{"formula": "the gas-phase protolysis SiBr4 + HCOOH → SiBr3OCHO + HBr", "xc": "PW6B95-D3(BJ)//ωB97X-D3(BJ)", "remark": "the same calculation in ωB97M-V missed its lab check on activation energies; part of the path wasn't followed, so the barrier may be higher", "enthalpy of the singlet transition state relative to the separated reactants at 298 K [kJ mol⁻¹]": 73.4}
{"formula": "reaction SiCl(CH3)3(g) + Si2H6(g) → CH3SiCl(CH3)SiH3(g) + SiH3CH3(g)", "xc": "r2SCAN-D4//ωB97X-D3(BJ)", "remark": "not checked against measurements", "enthalpy of the singlet transition state relative to the separated reactants at 298 K [kJ mol⁻¹]": 320.0}
{"formula": "gas-phase abstraction pathway from Si(CH3)4 + OH to Si(CH2)(CH3)3 + H2O", "xc": "PBE0-D3(BJ)//ωB97X-D3(BJ)", "remark": "the same calculation in ωB97M-V missed its lab check on activation energies", "enthalpy of activation at 298 K (doublet pathway, from separated reactants) [kJ mol⁻¹]": -14.2}
{"formula": "homogeneous gas-phase protolytic reaction between Ga(CH3)3 and N2H4 producing Ga(NH2NH)(CH3)2 and CH4", "xc": "r2SCAN-D4//ωB97X-D3(BJ)", "remark": "the same calculation in ωB97M-V missed its lab check on activation energies", "enthalpy of the singlet transition state relative to the separated reactants at 298 K [kJ mol⁻¹]": 41.0}